First-principles data

Q: What does PBE0-D3(BJ)//ωB97X-D3(BJ) give for gaseous CuBr (name: copper monobromide) (remark: not checked against measurements)?
A: The vertical electron affinity EA_v is 1.37 eV, the adiabatic electron affinity (AEA) is 1.42 eV and the E(neutral) − E(anion) at the anion's equilibrium geometry is 1.55 eV.

Task: estimate the ωB97M-V//ωB97X-D3(BJ) result for gaseous Co(EtCp)2 (name: bis(ethylcyclopentadienyl)cobalt) (remark: not checked against measurements).
Answer: vertical electron affinity EA_v 0.23 eV, adiabatic electron affinity (AEA) 0.80 eV and E(neutral) − E(anion) at the anion's equilibrium geometry 0.88 eV

Q: What does CCSD(T)//ωB97X-D3(BJ) give for gaseous ZrCl3I (name: trichloroiodozirconium) (remark: not checked against measurements; probably a little low, as the bonds to iodine come out too short)?
A: The vertical electron affinity EA_v is 1.19 eV and the E(neutral) − E(anion) at the anion's equilibrium geometry is 2.12 eV.

Task: estimate the B2GP-PLYP-D3(BJ)//ωB97X-D3(BJ) result for gaseous VO(NH2)3 (name: triamidooxovanadium) (remark: not checked against measurements).
Answer: vertical electron affinity EA_v -0.61 eV, adiabatic electron affinity (AEA) 0.55 eV and E(neutral) − E(anion) at the anion's equilibrium geometry 1.20 eV

Task: estimate the CCSD(T)//ωB97X-D3(BJ) result for gaseous CFBr2I (name: dibromofluoroiodomethane) (remark: not checked against measurements).
Answer: vertical electron affinity EA_v 0.71 eV, adiabatic electron affinity (AEA) 1.67 eV and E(neutral) − E(anion) at the anion's equilibrium geometry 2.55 eV

Task: estimate the r2SCAN-D4//ωB97X-D3(BJ) result for gaseous CuCl(OH) (name: chloro(hydroxo)copper) (remark: not checked against measurements; the double hybrid and the other functionals disagree).
Answer: vertical electron affinity EA_v 2.91 eV, adiabatic electron affinity (AEA) 2.96 eV and E(neutral) − E(anion) at the anion's equilibrium geometry 3.14 eV

Task: estimate the ωB97M-V//ωB97X-D3(BJ) result for gaseous Cr(CO)3 (name: tricarbonylchromium) (remark: not checked against measurements; a ground state's spin is unsure).
Answer: vertical electron affinity EA_v 1.00 eV, adiabatic electron affinity (AEA) 1.11 eV and E(neutral) − E(anion) at the anion's equilibrium geometry 1.26 eV

Q: What does CCSD(T)//ωB97X-D3(BJ) give for gaseous OsI4 (name: osmium tetraiodide) (remark: not checked against measurements; probably a little low, as the bonds to iodine come out too short)?
A: The vertical electron affinity EA_v is 2.64 eV and the E(neutral) − E(anion) at the anion's equilibrium geometry is 3.91 eV.